First-principles data

crystal; symmetry; method; formation energy from the elements [eV/atom]
tetragonal tin cadmium sulfide SnCdS2; P4mm; rev-vdW-DF2; -0.4
Sr2ZnOsO6; P4/mmm; DFT (PBE); -1.8